Q: What does r2SCAN+rVV10//rev-vdW-DF2 give for Ru(chd) adsorbed on Ru(10-15) precovered with 13.3 O per nm² (1.35 nm² cell, chd: 1,3-cyclohexadiene) (remark: the same calculation in rev-vdW-DF2 missed its lab check on clean surfaces; the layer rearranges into a higher form than its reference, and a lower one may exist; the search may have missed a lower arrangement of the layer; it binds differently on the clean surface)?
A: The change in adsorption energy from the clean surface (positive if weaker) is 1.65 eV.

Task: estimate the rev-vdW-DF2 result for CO2 adsorbed on Si-terminated Mo3Si(110) precovered with 17.0 O per nm² (1.35 nm² cell) (remark: this method missed its lab check on clean surfaces; the surface itself rearranges; the layer rearranges into a lower form than its reference; an adsorbed state may be short-lived; the layer has a lower arrangement that the search missed; the search may have missed a lower arrangement of the layer; may include a further rebuilding of the surface; it binds differently on the clean surface).
Answer: change in adsorption energy from the clean surface (positive if weaker) 0.14 eV

Task: estimate the r2SCAN+rVV10//rev-vdW-DF2 result for MoCp(CO)2(NO) adsorbed on Mo(321) precovered with 10.8 H per nm² (1.67 nm² cell) (remark: the same calculation in rev-vdW-DF2 missed its lab check on clean surfaces; an adsorbed state may be short-lived; it may split as it lands).
Answer: change in adsorption energy from the clean surface (positive if weaker) 1.77 eV

Task: estimate the rev-vdW-DF2 result for Rh(CH2CHCH2)(CO)2* on CO-precovered Rh(211), 7.5 CO nm⁻² (cell cross-section 1.07 nm^2) (remark: this method missed its lab check on clean surfaces; the layer rearranges into a higher form than its reference, and a lower one may exist; it binds differently on the clean surface).
Answer: change in adsorption energy from the clean surface (positive if weaker) 1.62 eV